Calculated properties

harmonic transition-state theory on r2SCAN+rVV10//rev-vdW-DF2 gives the reaction AlFI* → AlI* + F* on Al-terminated NiAl(100) (remark: the same calculation in rev-vdW-DF2 missed its lab check on barriers) a log10 of the forward rate constant in s⁻¹ (200 °C) of 9.0, a log10 of the forward rate constant in s⁻¹ (300 °C) of 9.6, a log10 of the forward rate constant in s⁻¹ (400 °C) of 10.0 and a log10 of the backward rate constant in s⁻¹ (300 °C, per site at unit coverages) of 5.1.

DD-PBE0 on HSE06 geometries predicts that a defect pair of vanadium incorporated on the Si sublattice and a Si vacancy defect in 4H-silicon carbide (4H polytype, charge -2, spin 1/2, on the hexagonal site of Si and the quasi-cubic site of Si, about C1 symmetry, nucleus: C with 4 Si at 1.87 to 1.91 Å, 2.93 Å from the atom with the most spin) (remark: the ground state is unsure) has an isotropic ¹³C hyperfine coupling a of 11.8 MHz, an axial ¹³C hyperfine coupling b (A∥ = a + 2b) of 3.01 MHz and a net spin on the atom (in its Voronoi cell) of 0.028 electrons.

rev-vdW-DF2 predicts that Al(MeC(NMe)2)(CH3) adsorbed on Al-terminated Ni2Al3(10-11) (Me-amd: N,N'-dimethylacetamidinate) has a C-C bond length within the adsorbate of 1.52 Å.

r2SCAN+rVV10 predicts that a Si atom (in Cl5Si2; bonded to 2 Cl and Si, and to Ge of the surface) of reacted Si2Cl6 (split into Cl5Si2 (on Ge) and Cl (on Ge)) on Ge(100)-p(2×2) (clean, buckled dimers) (adsorbate coverage of 0.78 per nm²) (remark: other products may be lower) has a shortest bond length Si-Cl of 2.05 Å, a longest bond length Si-Cl of 2.07 Å, a bond length Si-Si of 2.35 Å, a bond length Si-Ge (to the surface) of 2.36 Å and a height above the adsorbate-free surface's top heavy atom of 1.7 Å.

LAK on r2SCAN geometries gives an In atom (bonded to 5 O; 3.96 Å from the defect) at an O vacancy with one H 4.2 Å away (charge -1; as H on metal; the missing O was bonded to 2 In and 2 Zn; the metals nearest to the vacant site are In at 1.6 Å, Zn at 2.0 Å, Zn at 2.5 Å, In at 3.1 Å and Zn at 3.3 Å) in amorphous ternary oxide containing indium and zinc in a mole ratio of 1 to 2 (remark: such values missed their lab check, which had only other elements; a learned potential made the glass; it may ionize in a larger cell; metals trap two of the electrons, and in HSE06 such forms are almost never as stable as charge +1) a quadrupole coupling C_Q of ¹¹⁵In of -229 MHz.

r2SCAN-D4//ωB97X-D3(BJ) gives the gas-phase reaction Ti(CH3O)2Br2 + CH3OH → Ti(CH3O)3Br + HBr (remark: the same calculation in ωB97M-V missed its lab check on activation energies; the saddle lies below the separated products) an activation enthalpy at 298 K (from separated reactants, singlet path) of -10.2 kJ/mol.

B3LYP-D4/C-PCM gives the first transition state in the aqueous cleavage of the Si-N bond of SiF2-NH in the ring SiF2NH(SiH2NH)3 (a cluster model of silicon nitride) by water (3 further explicit waters, in pure water, associative path; at this point: Si-O forms) a Si-N distance (bond to the leaving group) of 1.706 Å, a magnitude of the imaginary frequency of 87 cm-1, a Si-O distance (forming bond) of 2.445 Å and an angle between the forming bond and the bond to the leaving group of 84 degrees.

DFT-r2SCAN predicts that monolayer AlInS3 in the α-In2Se3 structure with atomic sequence S–Al–S–In–S from bottom to top (a polar form but with AbBaC stacking, lattice not re-relaxed but taken from the polar form, the one with its fourfold metal below) (remark: not checked against measurements) has an energy relative to the polar form of -5.21 meV per 5-atom cell.

spin-polarized r2SCAN+rVV10 on geometries relaxed without spin predicts that an orthorhombic (Pca2_1) ZrO2(001) ferroelectric capacitor with Ti-terminated TiN(111) electrodes at zero bias (8 cation planes thick, rock-salt TiN strained to fit the film, abrupt single-domain model, polarization counted from cubic fluorite, with 1 O added for each outermost cation at its top interface, polarized away from the top interface) (remark: not checked against measurements; includes any change in the interface's reconstruction) has an energy change from the stoichiometric interface (relative to O2 at 0 K, uncorrected) of -5.29 eV per O added.

HSE06 on r2SCAN geometries predicts that an O atom (bonded to 4 Zn; 2.78 Å from the defect) at an O vacancy holding two H (charge 0; as two H on metals; the missing O was bonded to 1 In and 2 Zn; nearest metals Zn at 1.9 Å, In at 2.1 Å, Zn at 2.1 Å, Zn at 2.8 Å and Zn at 3.0 Å) in amorphous In-Ga-Zn oxide (In:Ga:Zn = 5:1:6) (remark: such values missed their lab check; a learned potential made the glass; includes a lasting rearrangement of the glass) has a quadrupole coupling C_Q of ¹⁷O of -2.09 MHz.

optB88-vdW//rev-vdW-DF2 gives the reaction Ti(CH3CH(CH2)CH3)CpCl2* → TiCpCl2* + CH3CH(CH2)CH3* on Al-terminated γ-TiAl(110) (remark: this method puts whole depositions too far uphill) a reaction energy (each species adsorbed separately) of -0.64 eV.

DFT-r2SCAN gives the V_Pt–P complex in platinum dialuminide (space group Fm-3m, cubic) (P in 8-fold Al coordination) a Bader charge of P of -2.57 e and a Bader volume of P of 30.4 Å³.

HSE06-D3(BJ)//r2SCAN+rVV10 predicts that the reaction O-H* + GeCl4 + pyridine → O-GeCl3* + pyridine·HCl (first ligand exchange) on SiO2(101) (α-cristobalite, 4.9 single silanols/nm²) (simulation box cross-sectional area: 1.63 nm2) (remark: r2SCAN+rVV10 missed its lab check on barriers) has an activation barrier (from the adsorbed state) of 0.51 eV, a transition-state energy (relative to the separated reactants) of -0.96 eV, a reverse barrier (from an intermediate) of 0.88 eV and an overall barrier (largest rise from any state to a later one, desorption included) of 1.42 eV.

CCSD(T)//ωB97X-D3(BJ) gives the gas-phase dissociative ionization e⁻ + HfCp(NH2)2 → Hf(NH2)2⁺ + Cp + 2 e⁻ (remark: not checked against measurements) a thermochemical threshold energy at 0 K of 10.67 eV.

LDA on r2SCAN+rVV10 geometries gives an orthorhombic (Pca2_1) Hf0.5Zr0.5O2(001) ferroelectric capacitor with O-terminated RuO2(100) electrodes at zero bias (8 cation planes thick, ordered alloy, rutile RuO2 strained to fit the film, abrupt single-domain model, polarization counted from cubic fluorite, with 1/2 H added for each outermost cation at its top interface, at the top electrode) (remark: the same calculation in r2SCAN+rVV10 missed its lab check; an electrode reconstructed; sensitive to spin; includes any change in the interface's bonding) a change in the electron barrier on polarization switching (pointing away from the electrode minus toward it) of 0.75 eV.

DFT (LDA) gives HfO2 (monoclinic, P21/c) with an S anion-site fraction of 1.56% (Hf32O63S supercell, cell shape and volume relaxed to zero stress) (remark: not checked against measurements) an energy relative to the polar Pca21 phase of -51.5 meV per formula unit.

RPBE//rev-vdW-DF2 gives Mo(CH2CHCH2)Cp(CO)2 adsorbed on Mo(321) precovered with 10.8 NH per nm² (slab area 1.67 × 10⁻¹⁴ cm² per cell) (remark: the same calculation in rev-vdW-DF2 missed its lab check on clean surfaces; an adsorbed state may be short-lived; it may split as it lands; an adsorbate's ring lies on the surface, and has nearly left its metal; it binds differently on the clean surface) a change in adsorption energy from the clean surface (positive if weaker) of 2.60 eV.

LAK + Landauer transport predicts that Mo substituting for Al at the Σ5 (310)[001] symmetric tilt grain boundary in θ-CuAl2 (1.1 solute atoms per nm²) (remark: the same calculation in r2SCAN missed its lab check on pure metals' clean boundaries; may include another fault beside the boundary; may not be converged) has a specific resistance added to the clean boundary's of 0.285 fΩ m², a specific resistance of 0.809 fΩ m², a mean electron reflection probability of 42.4 % and a Landauer conductance per area of 0.5242 ×10¹⁵ S/m².

DD-r2SCAN predicts that As on N's site next to interstitial Li in wurtzite GaN (space group P63mc) (in its lowest form at each charge) (remark: not checked against measurements) has a lowest principal value of the elastic dipole (positive if it expands the crystal) (charge +1, Fermi level at the valence band top) of 26.8 eV, a middle principal value of the elastic dipole (positive if it expands the crystal) (charge +1, Fermi level at the valence band top) of 28.3 eV and a highest principal value of the elastic dipole (positive if it expands the crystal) (charge +1, Fermi level at the valence band top) of 29.3 eV.

HSE06 on r2SCAN geometries predicts that an O atom (bonded to 3 Ga; 3.32 Å from the defect) at an O vacancy with one H 3.0 Å away (charge -1; as H on metal; the missing O was bonded to 3 Ga; the metals nearest to the vacant site are Ga at 1.5 Å, Ga at 1.8 Å, Ga at 2.3 Å, Ga at 3.2 Å and Ga at 3.5 Å) in amorphous Ga2O3 (remark: such values missed their lab check; a learned potential made the glass; metals trap two of the electrons) has a quadrupole coupling C_Q of ¹⁷O of 5.48 MHz.

LAK with a full core hole on r2SCAN geometries gives an O atom (neighbours Ga at 1.81 Å (which has 4 O), Zn at 1.87 Å (3 O), Zn at 1.93 Å (4 O); 3.08 Å from the defect) at an O vacancy (charge +2; the missing O was bonded to 3 Ga; nearest metals Ga at 1.8 Å, Ga at 2.2 Å, Ga at 2.5 Å, Zn at 2.9 Å and Zn at 3.8 Å) in amorphous ternary oxide containing gallium and zinc in a mole ratio of 1 to 1 (1 eV smearing, energy calibration from the experimental ZnO peak position) (remark: such values missed their lab check; a learned potential made the glass; includes a lasting rearrangement of the glass) a peak energy of the O K-edge absorption (5th of 5 peaks) of 547.2 eV.

DD-r2SCAN predicts that Pd incorporated on the In sublattice in zinc blende indium phosphide (net spin moment: 2 μB for charge -1, 1 μB for charge -2) (remark: the spin is unsure; such values missed their lab check) has an emission width at 0 K (hole capture at charge -2) of 0.13 eV.

DFT-r2SCAN gives Co incorporated on the In sublattice in c-indium oxide (S6-symmetry In site, charge +1, N↑ − N↓ = 1) an on-site force constant of Co (softest direction) of 18.4 eV/Å², an on-site force constant of Co (intermediate direction) of 25.5 eV/Å² and an on-site force constant of Co (stiffest direction) of 25.5 eV/Å².

RPBE gives vanadium (space group Im-3m, cubic) (under [100] uniaxial tensile stress) (remark: past the first instability in r2SCAN) a true tensile stress (at 20% tensile strain) of 15.5 GPa.